Simulation summary

1. ordered ZnS0.25Se0.75 (space group P-43m), Cl-for-S substitution (ClS), 1 in 4: vdW-DF (remark: doubtful: it includes the strain energy of another functional's geometry) ΔE_sub 1.0 eV
2. GaN4PZn2 (space group I-4): PET-MAD-S 1.6 (machine-learned potential) single-crystal elastic constant C44 155.7 GPa, ν (Hill average) 0.261, longitudinal wave velocity of the polycrystalline aggregate 7.680 km/s, transverse wave speed cT in a polycrystalline solid 4.371 km/s, Debye temperature ΘD from the average sound velocity 658.6 K
3. As4Ga2Sr3 (space group C2/c), neutral As vacancy (VAs) (site 2 of 2), 36-atom cell: r²SCAN calculated widest gap in the density of states around EF 0.351 eV, calculated energy of the lowest unoccupied state relative to the highest occupied state 0.128 eV
4. V4C2Si (space group Cmcm), neutral C vacancy, 42-atom cell, from the pure elements: MACE-MPA-0 (machine-learned potential) ΔEf 1.4 eV
5. O9Te4 (space group R-3): SevenNet-l3i5 (machine-learned potential) (remark: doubtful: it includes the strain energy of another functional's geometry) formation energy -1.0 eV per atom
6. La2Rh2Ga (space group Cmce): PBEsol formation energy -0.8 eV per atom
7. AsNbP2Ta2, (010) film, about 15 Å thick ({10-10} on the underlying hexagonal axes): PBEsol vacuum work function 4.2 eV
8. (11-20)-oriented AsCdGaS surface (space group R3m), 16.2 Å film: HSE06 ⟨dNN⟩ 2.406 angstrom, z_max − z_min of the slab's atomic positions 14.65 angstrom, min. internuclear distance 2.259 angstrom
9. Cd2Hg2ZnTe5 (space group I-4m2), As substituting for Te (next to 4 Hg), 10% As: r²SCAN calculated widest gap in the density of states around EF 0.362 eV, calculated energy of the lowest unoccupied state relative to the highest occupied state 0.000 eV
10. MgOSc3 (space group Pm-3m): HSE06 V/N 18 A^3/atom
11. osbornite (NTi), Ni-for-Ti substitution (NiTi), 1 in 16: HSE06 ΔE_sub 3.5 eV
12. NbOBr2, V substituting for Nb in a sheet, 1 in 8: r²SCAN VBM depth below vacuum 6.0 eV
13. (1 0 0)-oriented As2Ta surface (space group I4/mmm), 10.2 Å film: PET-OMat-S (machine-learned potential) E_surf 1.2 J m⁻²
14. Al7As4P3 (space group Cm), Sb-for-P substitution (SbP) (site 3 of 3), 16.7% Sb: r²SCAN calculated widest gap in the density of states around EF 1.603 eV, calculated energy of the lowest unoccupied state relative to the highest occupied state 1.603 eV
15. (1 1 0)-oriented Al4RhRu3 surface (space group P4/mmm), 6.3 Å film: SOGGA (remark: doubtful: it includes the strain energy of another functional's geometry) E_surf 2.7 J m⁻²
16. Cs3CuF6 (space group P-1), Cl-for-F substitution (ClF) (site 3 of 3), 1 in 18: HSE06 (remark: doubtful: it includes the strain energy of another functional's geometry) ΔE_sub 1.8 eV
17. Ni3V2O8 (space group Cmce), Pt substituting for V, 1 in 4: r²SCAN net spin magnetisation per cell 11 μB, maximum local spin moment 1.602 μB
18. C4HfTa3 (space group I4/mmm), Nb-for-Ta substitution (NbTa) (site 1 of 2), 1 in 12: r2SCAN+SOC near-Fermi-level density of states (DOS, window half-width ≈ 0.4 eV) 0.278 states/eV per atom
19. (1 0 0)-oriented Ge2LaNiZn surface (space group I-4m2), 6.2 Å film: r2SCAN+rVV10 (remark: doubtful) near-Fermi-level density of states (DOS, window half-width ≈ 0.2 eV) 0.548 states/eV per atom
20. CoCu (space group R3m): PET-OMat-S (machine-learned potential) single-crystal elastic constant C44 56.54 GPa, ν (Hill average) 0.316
21. AuCd2GaO4 (space group Aem2): SevenNet-0 (machine-learned potential) V/N 16 A^3/atom
22. AsC2Cr4Ge (space group P-6m2): HSE06 (remark: doubtful: it includes the strain energy of another functional's geometry) formation energy 0.2 eV per atom
23. (11-20)-oriented Co5Pd3 surface (space group P3m1), 6.5 Å film: PBEsol net spin moment 1.3 μ_B/atom
24. AsAuTe4 (space group C2/m): PET-OMat-S (machine-learned potential) (remark: without LO-TO splitting) top zone-centre optical mode 160 cm^-1